Calculated properties

## rhombohedral CsRb2Ag3Sb2 (R-3m)
r2SCAN+rVV10 results
volume: 33.6 Å³ per atom

## hexagonal RhPdSi (P-62m)
PBEsol results
volume: 13.6 Å³ per atom